{"compound": "bare molybdenum(110)", "system": "MoO2Cl2 adsorbed on a full inhibitor layer of methoxytrimethylsilane (bound by SiMe3(OMe) → SiC4H11O* + ½ H2; 2.6 per nm²), cell footprint 1.54 nm², gas pressure set to 10 Pa", "method": "transition-state theory on optB88-vdW//r²SCAN+rVV10", "remark": "not checked against measurements; with estimated vibrations", "log10 of the equilibrium fractional coverage by the intact molecule, ignoring reactions (400 °C)": 0.0}
{"compound": "a-InGaZnO4 at a low density of 5.53 g/cm³", "system": "O atom (bonded to 2 In and 1 Zn at 1.86 to 2.10 Å), melt-quench model no. 5, without defects", "method": "r²SCAN", "remark": "such values missed their lab check; a learned potential made the glass", "quadrupole coupling C_Q of ¹⁷O [MHz]": 4.58, "field-gradient asymmetry η": 0.57}
{"compound": "free pair of neutral magnesium and bismuth atoms", "system": "lowest electronic state identified", "method": "scalar-relativistic r²SCAN", "highest occupied orbital energy (0.6 Å apart) [eV]": -2.56, "highest occupied orbital energy (0.7 Å apart) [eV]": -3.69, "highest occupied orbital energy (0.8 Å apart) [eV]": -6.21, "highest occupied orbital energy (0.9 Å apart) [eV]": -6.49, "highest occupied orbital energy (1 Å apart) [eV]": -6.30, "highest occupied orbital energy (1.1 Å apart) [eV]": -5.93}
{"compound": "non-crystalline SiO2 with 4.1 surface OH groups per square nanometer", "system": "tetrakis(ethylmethylamido)hafnium adsorbed, cell footprint 1.45 nm², gas pressure set to 10 Pa", "method": "transition-state theory on HSE06-D3(BJ)//r²SCAN+rVV10", "remark": "not checked against measurements; one patch of a glass that a learned potential made; the slab has a lower form", "log10 of the equilibrium fractional coverage by the intact molecule, ignoring reactions (250 °C)": -4.5}
{"compound": "amorphous Si3N4, surface groups: 4.3 NH2/nm² + 4.3 NH/nm²", "system": "reaction N-H* + Ru(cymene)(chd) → N-Ru(cymene)(chd·H)* (Ru(cymene)(chd) = (1,3-cyclohexadiene)(p-cymene)ruthenium) at a full inhibitor layer of acetylacetone (enol) (bound by Hacac + NH2* → C5H7O2* + NH3; 3.4 per nm²), less one molecule per cell,, cell footprint 1.16 nm², gas pressure set to 10 Pa", "method": "transition-state theory on optB88-vdW//r²SCAN+rVV10", "remark": "not checked against measurements; a higher saddle may lie on the way; a spectator ligand has slipped on or left its metal; crowded by its periodic images; from a constrained structure, not a true saddle; its edge-sharing tetrahedra may be unusually reactive; one patch of a glass that a learned potential made; the slab has a lower form; with estimated vibrations", "log10 of the rate constant of the reaction from the adsorbed state in s⁻¹ (250 °C)": -30.7}
{"compound": "wurtzite AlN doped with 16.7% Y on the cation sites", "system": "(0001) film, equibiaxial strain +3%, one SQS realization, cell contents Al40Y8N48", "method": "LDA", "remark": "not checked against measurements", "longitudinal sound speed along c at open circuit [km/s]": 8.75}
{"compound": "OH-terminated β-Ga2O3(010) with 5.8 terminal and 5.8 bridging hydroxyls per nm²", "system": "surface O atom (bonded to H and Ga, and to Ga of the adsorbate; donating an H bond to O; 0.4 Å below the adsorbate-free surface's top heavy atom; one of 2 alike) beside the adsorbed product of the step (O)2GaEt* + H2O → (O)2Ga(OH)* + C2H6 (earlier: GaEt3 binds at O-H and loses Et as C2H6, then the grafted group loses Et as C2H6 to another O-H), coverage 0.73 × 10¹⁴ cm⁻²", "method": "HSE06 ΔSCF on r²SCAN+rVV10 geometries", "remark": "its lab check passed, but had no case like this; the product may have lower forms", "core-level O 1s binding energy (from the vacuum level of the adsorbate-free surface, calibrated to one measured line) [eV]": 536.91, "core-level O 1s binding-energy shift (relative to the substrate's own line) [eV]": 1.15}
{"compound": "m-hafnium(IV) oxide", "system": "Te substitutional on O (Te_O), O site in a shell of 3 Hf, mean radius 2.08 Å, charge states +2 and +1 with net moments of 0 μB and 1 μB respectively", "method": "DD-r²SCAN", "remark": "it has rearranged away from the named sites; a lower electronic state was found; one charge is never the lowest (negative U); the host also self-traps holes; such values missed their lab check", "emission width at 0 K (hole capture at charge +1) [eV]": 0.48}
{"compound": "the reaction CH2CHCH* → CHCHCH* + H* on Al/Co-terminated CoAl(110)", "method": "optB88-vdW//rev-vdW-DF2", "remark": "the same calculation in rev-vdW-DF2 missed its lab check", "activation barrier from the adsorbed reactant [eV]": 0.43}
{"compound": "reaction RuO4(g) + 1/3 (CH3)3CNH2(g) → Ru(s) + 4/3 CO2(g) + 1/3 NH3(g) + 4/3 H2O(g)", "method": "CCSD(T) with measured sublimation enthalpies", "reaction enthalpy at 298 K [eV]": -6.39}
{"compound": "(2×1)-reconstructed Si(100) surface with each dimer atom capped by one Cl", "system": "surface Si atom (bonded to 3 Si, and to O of the adsorbate; 2.0 Å below the adsorbate-free surface's top heavy atom) beside reacted MoO2Cl2 (turned into Cl3MoO2 (with Cl from the slab, on Si)), coverage 0.85 × 10¹⁴ cm⁻²", "method": "r²SCAN+rVV10", "remark": "other products may be lower", "shortest bond length Si-Si [Å]": 2.36, "longest bond length Si-Si [Å]": 2.40, "bond length Si-O (to the adsorbate) [Å]": 1.65}
{"compound": "glassy Si4O5N2", "system": "one CH4 molecule, min.-energy site, 1 cell, d(center–nearest atom) = 2.53 Å in pristine glass, min. contact d(H···O) = 2.20 Å", "method": "r²SCAN+rVV10", "remark": "not checked against measurements; a learned potential made the glass", "solution energy (from the free gas, negative if bound) [eV]": -0.01, "zero-point correction to the solution energy [eV]": 0.10}
{"compound": "rhombohedral trinickel carbide", "method": "r²SCAN + Boltzmann transport with electron-phonon scattering", "remark": "this method missed its lab check on Hall coefficients for a constant mean free path", "ordinary weak-field Hall coefficient at 295 K (negative if electron-like) (field along a) [×10⁻¹⁰ m³/C]": -0.897, "ordinary weak-field Hall coefficient at 295 K (negative if electron-like) (field along c) [×10⁻¹⁰ m³/C]": 1.50, "ordinary weak-field Hall coefficient at 295 K (negative if electron-like) (averaged over directions) [×10⁻¹⁰ m³/C]": -0.097}
{"compound": "unsupported 8-cation-layer ZrO2 (011) slab cleaved from the antipolar Pbca phase", "system": "clean slab, indexed to a 10.1 × 5.3 × 5.1 Å bulk cell", "method": "r²SCAN+rVV10", "remark": "the same calculation in HSE06 missed its lab check; the k-mesh can miss a band edge", "ionisation energy (from the bulk band edge, mean of both faces) [eV]": 6.84}
{"compound": "amorphous In-Ga-Zn-O (In:Ga:Zn = 1:3:2)", "system": "H atom (nearest O at 0.990 and 2.41 Å; its O has Ga at 1.96 Å (which has 5 O), In at 2.18 Å (6 O), Zn at 2.29 Å (5 O)) at an O vacancy holding two H (charge +1; as one H on metal and a hydroxyl; the missing O was bonded to 2 Ga and 2 Zn; nearest metals Zn at 1.7 Å, Ga at 1.9 Å, Ga at 2.3 Å, Zn at 2.5 Å and Ga at 3.4 Å)", "method": "HSE06 on r²SCAN geometries", "remark": "not checked against measurements; a learned potential made the glass; it may ionize in a larger cell; this form is never the stable one in HSE06", "isotropic ¹H hyperfine coupling [MHz]": -22.1, "principal ¹H hyperfine value (smallest in size) [MHz]": 24.6, "principal ¹H hyperfine value (middle in size) [MHz]": -42.9, "principal ¹H hyperfine value (largest in size) [MHz]": -48.0}
{"compound": "interstitial H near the interface of Si3N4 on the polar faces of Al0.25Ga0.75N", "system": "1.7 Å into the amorphous Si3N4 from interface 1, the metal face, (0001), of Al0.25Ga0.75N against Si3N4, bonded to 1 N at charge +1, bonded to 1 Ga at charge -1, Fermi level at the VBM of Al0.25Ga0.75N, against H2 molecules", "method": "r²SCAN", "remark": "one site in one model; not checked against measurements", "formation energy (charge -1) [eV]": 2.83}
{"compound": "Al2Y", "space_group": "Fd-3m", "system": "Y on Al's site", "method": "r²SCAN + dilute-defect thermodynamics", "remark": "not checked against measurements", "effective (Arrhenius) formation energy at 300 °C (stoichiometric crystal) [eV]": 2.11, "effective (Arrhenius) formation energy at 300 °C (0.2 at.% excess Al) [eV]": 3.89, "effective (Arrhenius) formation energy at 300 °C (0.2 at.% excess Y) [eV]": 0.00}
{"compound": "zinc blende SiGe", "system": "B substitutional on Si next to a vacancy on the Ge sublattice (B_Si–V_Ge), alloy with ordered site occupancy, spin-only moment 1 μ_B at charge state 0, 0 μ_B at charge state -1", "method": "HSE", "remark": "the same atoms are lower as another defect; the spin is unsure", "transition level above valence band (0/-1) [eV]": 0.44, "transition level below conduction band (0/-1) [eV]": 0.66}
{"compound": "hydroxylated MgO(111) surface with 13.1 bridging OH groups per nm²", "system": "surface O atom (bonded to H and 3 Mg, and to Hf of the adsorbate; 0.2 Å above the adsorbate-free surface's top heavy atom; one of 2 alike) beside the adsorbed product of the step O-H* + HfCl4 → O-HfCl3* + HCl, coverage 1.09 × 10¹⁴ cm⁻²", "method": "r²SCAN ΔSCF on r²SCAN+rVV10 geometries", "remark": "its lab check passed, but had no case like this; the product may have lower forms", "core-level O 1s binding energy (from the vacuum level of the adsorbate-free surface, calibrated to one measured line) [eV]": 534.67, "core-level O 1s binding-energy shift (relative to the substrate's own line) [eV]": 2.44, "initial-state part of the O 1s shift (relative to the substrate's own line) [eV]": 2.06, "final-state (screening) part of the O 1s shift (relative to the substrate's own line) [eV]": 0.38}
{"compound": "free pair of neutral lutetium and hafnium atoms", "system": "lowest state identified, spin-unrestricted SCF", "method": "scalar-relativistic PBE0", "remark": "unlike r2SCAN's", "net number of unpaired spins (0.45 Å apart)": 3}
{"compound": "HfO2 (Pca2₁) doped with Ti at 18.8% of the cation sublattice", "system": "σ = 0, Hf26Ti6O64 SQS (one configuration), monodomain, direction 1 = longest axis, direction 3 = +P defined from the fluorite structure", "method": "GGA-PBEsol", "remark": "not checked against measurements; uncertain, as one strain is very soft; functionals disagree widely", "piezoelectric constant d33 [pm/V]": -2.5}
{"compound": "aluminum(III) oxide", "system": "oxygen recoil atom, corundum structure, PKA coordinated by 4 Al, 190-atom supercell, T = 0 K, recoil away from a neighbor about 3° off that bond axis, 45° from the direction to a bonded neighbor, 60° from the c axis, impact parameter 1.0 Å with the O atom 4.5 Å ahead", "method": "r²SCAN molecular dynamics", "remark": "this method missed its lab check in oxides", "threshold displacement energy (for any lasting damage) [eV]": 34.2, "threshold displacement energy (for a Frenkel pair, not necessarily of the struck atom) [eV]": 34.2}
{"compound": "aqueous cleavage of the Si-O bond of Si(OH)3-OCH3 (a cluster model of deposited SiO2) by water", "system": "microsolvated by 3 additional waters, in pure water, associative channel", "method": "PBE0-D3(BJ)/SMD//B3LYP-D4", "remark": "this method missed its lab check", "Gibbs energy of the reactant complex relative to the separated reactants (25 °C) [kJ/mol]": 3.6, "Gibbs energy of the first transition state relative to the separated reactants (Si-O forms, 25 °C) [kJ/mol]": 59.1, "Gibbs energy of the first intermediate relative to the separated reactants (adduct, 25 °C) [kJ/mol]": 57.4, "Gibbs energy of the second transition state relative to the separated reactants (3 H transfers, 25 °C) [kJ/mol]": 84.0, "Gibbs energy of the second intermediate relative to the separated reactants (adduct, 25 °C) [kJ/mol]": 54.8, "Gibbs energy of the third transition state relative to the separated reactants (Si-O breaks, 25 °C) [kJ/mol]": 59.2}
{"compound": "gaseous GaH2(iPr)", "method": "PBE0-D3(BJ)", "Ga-H distance (centre to ligand) [Å]": 1.562, "Ga-C distance (centre to ligand) [Å]": 1.974, "intrinsic atomic orbital charge on the central Ga [e]": 0.59, "Bader charge on the central Ga [e]": 1.20}